DFT results

Task: estimate the r²SCAN result for monoclinic Ge7C (space group Cm).
Answer: N(E) within ~0.2 eV of EF 0.108 states/eV per atom

Task: estimate the r2SCAN+rVV10 result for MnRh2Al (space group Fm-3m).
Answer: N(E) within ~0.2 eV of EF 0.584 states/eV per atom, mean Fermi speed 3.078 10⁵ m/s, spin polarization near the Fermi level 63.96 % and largest local spin magnetic moment μ_spin 3.805 μB

Q: What does GGA-PBEsol give for tetragonal BaSb2O6 (space group P4/mmm) (biaxial ε∥ = +2%, (001) plane)?
A: The N(E) within ~0.2 eV of EF is 0.264 states/eV per atom, the strain energy Es is 10.55 meV per atom and the average in-plane stress (tensile positive) is 5.727 GPa.

Task: estimate the r²SCAN result for tetragonal CrMn2Ni (space group P4/mmm) (+1.5% axial strain in the [100] direction) (remark: doubtful).
Answer: N(E) within ~0.2 eV of EF 0.516 states/eV per atom, mean Fermi speed 3.731 10⁵ m/s, spin polarization near the Fermi level -16.20 %, largest local spin magnetic moment μ_spin 3.780 μB, strain energy Es 0.968 meV per atom and applied uniaxial stress (σ > 0 for tension) 1.367 GPa

Task: estimate the mBEEF result for hexagonal MoN (space group P6_3/mmc).
Answer: N(E) within ~0.2 eV of EF 0.349 states/eV per atom

Task: estimate the rMS-RPBEl result for rhombohedral W2GaC (space group R3m) (biaxial ε∥ = +1.2%, (0001) plane).
Answer: N(E) within ~0.2 eV of EF 0.604 states/eV per atom, mean Fermi speed 4.892 10⁵ m/s, strain energy Es 2.109 meV per atom and average in-plane stress (tensile positive) 2.144 GPa

Q: What does GGA-PBEsol give for cubic LiSrZrAu (space group F-43m)?
A: The N(E) within ~0.2 eV of EF is 1.103 states/eV per atom and the mean Fermi speed is 2.053 10⁵ m/s.

Task: estimate the HSEsol result for tetragonal Zn5Cu4 (space group I4/mmm) (under 8 GPa pressure).
Answer: N(E) within ~0.2 eV of EF 0.170 states/eV per atom